crystal; space group; system; method; remark; result
YSi2 (yttrium disilicide); P6/mmm; substitutional Mg impurity at the Si site, 1 in 16; r2SCAN; -; substitution energy 0.0 eV
Ta-Ag compound Ta8Ag; I4/mmm; -; r2SCAN; -; density of states within about 0.2 eV of the Fermi level 0.809 states/eV per atom
Ga2BN3; Imm2; (100) slab, 4.4 Å film; PBEsol; -; surface energy 1.8 J/m²
Ta-W-Mo compound Ta3W3Mo; Cm; neutral Ta vacancy (site 3 of 3), 28-atom cell; r2SCAN; -; "mean outward shift of the defect site's first shell of neighbours -0.035 Å; largest shift of a host atom 0.071 Å"
KGeCl3 (potassium trichlorogermanate); P2_1/m; substitutional Sb impurity at the Ge site, 1 in 6; B3LYP; doubtful; calculated widest gap near the Fermi level 1.787 eV
CuPSe; Pnma; -; r2SCAN-L; -; density of states within about 0.4 eV of the Fermi level 0.201 states/eV per atom
niobium titanium molybdenum carbide Nb2TiMoC4; I-4m2; -; PBEsol; -; lowest optical phonon at the zone centre (negative if imaginary) 171.4 cm⁻¹
VAgAl2; P4/mmm; -; PET-OMat-S (machine-learned potential); -; "shear modulus (Hill average) 40.44 GPa; Young's modulus (Hill average) 108.9 GPa; elastic constant C11 255.7 GPa; elastic constant C12 55.39 GPa; elastic constant C13 67.02 GPa; elastic constant C33 184.1 GPa"
RuCrO4; Cmmm; (100) surface, 12.6 Å film; r2SCAN+rVV10; doubtful; calculated band gap 0.0 eV
La2PTe; R3m; (11-20) slab, 17.0 Å film; BEEF-vdW; -; work function 3.2 eV
Sr-Au-Zn-Al compound Sr2Au3Zn4Al; P-4m2; neutral Au interstitial, 30-atom cell, from the pure elements; OFR2; doubtful: it includes the strain energy of another functional's geometry; defect formation energy 0.4 eV
Rh-Sn compound Rh4Sn5; Fmmm; neutral Rh vacancy (site 3 of 3), 36-atom cell; PBEsol; -; density of states within about 0.4 eV of the Fermi level 0.445 states/eV per atom
PtCu; I41/amd; (001) surface, 9.5 Å film; r2SCAN; -; calculated band gap 0.0 eV
Pd-Cu-Sn compound Pd2Cu2Sn; C2/m; (100) slab, 12.6 Å film; r2SCAN+SOC; doubtful: it includes the strain energy of another functional's geometry; surface energy 1.2 J/m²
Ca2Pt4GaSn3; P-4m2; -; r2SCAN+SOC; -; density of states within about 0.4 eV of the Fermi level 0.467 states/eV per atom
Tl2PdCl3Br; Amm2; Se substituting for Br, 1 in 4; r2SCANh; -; "calculated gap between filled and empty levels 0.910 eV; net spin moment of the cell 1 μB; largest spin moment on one atom 0.451 μB"